crystal	symmetry	case	functional	remark	result
Sn2Pb7Si	No. 160	-	MACE-MPA-0 (machine-learned potential)	without LO-TO splitting	highest zone-center phonon frequency 246 cm⁻¹
BeHgZn2Te4	Pm	+4.5% biaxial strain in the (001) plane	PBEsol	-	longest distance from Hg to its first shell of neighbours 2.830 Å; strain normal to the (001) plane -3.269 %
V2TaMoS8	No. 187	-	PBE+D3(BJ)	-	formation energy -1.03 eV per atom
NbTa3P4	No. 6	uniaxially strained by +2.4% along [100], zero transverse strain	PBE	-	mean distance to the nearest neighbour 2.514 Å; shortest distance from Nb to its first shell of neighbours 2.514 Å; longest distance from Nb to its first shell of neighbours 2.726 Å